| compound | space group | system | theory | remark | result |
|---|---|---|---|---|---|
| rhombohedral Y₂NiZnO₆ | R3̄ | - | r²SCAN+rVV10 | doubtful | harmonic mean of the directional hole effective masses 1.805 m0 |
| (100) tetragonal Cd₂Hg₂ZnS₅ surface | I4̄m2 | 6.1 Å film | HSE06 hybrid DFT | - | ⟨dNN⟩ 2.443 Å; film thickness t from the outermost nuclear positions 4.458 Å; minimum distance between any two atoms 2.317 Å |
| monoclinic In₈AlGaAs₁₀ | Cm | - | DFT-LDA | doubtful: it includes the strain energy of another functional's geometry | formation energy referenced to the Imm2 phases of In₄AlAs₅ and In₄GaAs₅ 0.113 meV/atom |
| Y2TeS | P63/mmc | Se substituting for S, 1 in 8 | DFT (PBEsol) | - | DOS within ~0.4 eV of EF 0.319 states/eV per atom |